r2SCAN meta-GGA predicts that Nb2C (P-3m1) has a min. optical phonon freq. at Γ (imag. as negative) of 157.3 cm⁻¹.

DFT-LDA predicts that ordered ScTe0.5Se0.5 (P-6m2) (remark: without LO-TO splitting) has an ω_max(Γ) of 263 cm⁻¹.

r2SCAN meta-GGA gives Mg3BeS4 (P-43m) a formation energy of -1.5 eV atom⁻¹.

HSEsol predicts that MnRh2Ga (Fm-3m) (-1.5% uniaxial strain along [001]) has a density of states within about 0.2 eV of the Fermi energy of 0.279 states/eV per atom, an electron spin polarization in an energy window around EF of 13.77 %, a maximum atom-resolved spin moment of 4.149 μ_B, a strain energy of 1.966 meV/atom and a tension-positive uniaxial stress of -3.189 GPa.

MACE-MPA-0 (machine-learned potential) predicts that Ga4BAs5 (R3m) (+1% uniaxial strain along [11-20], other dimensions held) has a strain energy of 0.820 meV/atom and a tension-positive uniaxial stress of 1.198 GPa.

PET-OMAD-S+D3(BJ) (machine-learned potential) gives Al2Ga2In3Sb7 (R3m) a formation energy of 0.0 eV atom⁻¹.

WC gives Ag2SrS2 (I4/mmm) an electron band mass of 0.14 m0.

SevenNet-0 (machine-learned potential) gives HgNiPt4 (P4/mmm) a volume of 16 Å³ per atom.

r2SCAN meta-GGA predicts that C54 TiSi2 (Fddd) (+2.4% uniaxial strain along [001], other dimensions held) (remark: doubtful) has a strain energy of 9.744 meV/atom.

r2SCAN meta-GGA gives Al2Bi2BaO7 (R32) (+0.75% (0001) biaxial strain) a strain energy of 0.886 meV/atom and a direction-averaged in-plane stress σip (positive for tension) of 1.064 GPa.

r2SCAN meta-GGA predicts that Pb2Cr (P6_222) (remark: not the ground state) has a formation energy of 0.3 eV atom⁻¹.

TPSS gives hexagonal YSi2 (shear strain of +3.6% between the [0001] and [1-100] directions) a computed energy gap of 0.0 eV. Experimentally, unstrained YSi2 (phase not stated) has a band gap of 0 eV (metallic, no gap).

HSE06 hybrid DFT gives Al4CuMo3 (P4/mmm) a density of states within about 0.2 eV of the Fermi energy of 0.442 states/eV per atom.

HSE06 hybrid DFT gives Mo2Ge (P4/nmm) (keeping the Ti2Ge lattice) a computed energy gap of 0.0 eV.

DFT (PBEsol) predicts that NiNb2 (P6_3/mmc) has a min. optical phonon freq. at Γ (imag. as negative) of 44.91 cm⁻¹.

HSE06 hybrid DFT gives CuPd2Mg6 (P-3m1) a computed energy gap of 0.0 eV.

r²SCAN+rVV10 gives SiP (R3m) a formation energy of -0.2 eV atom⁻¹. Experimentally, SiP (Cmc21) has a formation enthalpy of -61.9 kJ/mol (298 K).

r2SCAN meta-GGA gives NaZnBN2 (I-4m2) a maximum phonon frequency at Γ (simulation cell) of 1735 cm⁻¹.

HSE06 hybrid DFT gives SrAgCO3F (P-6m2) a computed energy gap of 3.5 eV.

AM05 predicts that B1 CaO (under biaxial strain of -3% in the (111) plane, other dimensions fixed) has a strain energy of 22.44 meV/atom and a direction-averaged in-plane stress σip (positive for tension) of -9.369 GPa.

DFT (PBEsol) gives InScYN3 (I4mm) (+0.8% (001) biaxial strain) a volume of 13 Å³ per atom.

DFT (PBEsol) predicts that HfV2B6 (P6/mmm) (remark: without LO-TO splitting) has an ω_max(Γ) of 993 cm⁻¹.

TM gives SnGaKS4 (I-4) (+1.5% (001) biaxial strain) a strain energy of 1.531 meV/atom and a direction-averaged in-plane stress σip (positive for tension) of 0.683 GPa.

DFT-LDA gives Sn5Ge4Pb3 (Cm) a formation energy of 0.1 eV atom⁻¹.

DFT (PBEsol) predicts that Ag2CoSn (P63/mmc) (on the lattice of Mg2CoSn) has a computed energy gap of 0.0 eV.

AM05 predicts that ZnLiSbO4 (I-4) has a min. optical phonon freq. at Γ (imag. as negative) of 138.5 cm⁻¹.

revTPSS predicts that Al2RhRu2Nb (P4mm) has a volume of 14 Å³ per atom.

B3PW91 predicts that ordered MgP0.5As1.5 (Cmc2_1) has a computed energy gap of 1.7 eV.

revTPSS predicts that Cu2MnSiSe2Te2 (Fmm2) has a maximum atom-resolved spin moment of 4.239 μ_B.

MACE-MPA-0 (machine-learned potential) gives InZnLaCa (F-43m) (remark: without LO-TO splitting) an ω_max(Γ) of 157 cm⁻¹.

OFR2 gives K4SeSO6 (P3m1) a volume of 18 Å³ per atom.

r²SCAN+rVV10+SOC predicts that GeAs2Te4 (R-3m) (+2.4% (0001) biaxial strain) (remark: doubtful: the gap is so narrow that the bands may be crossed or inverted) has a computed energy gap of 0.1 eV.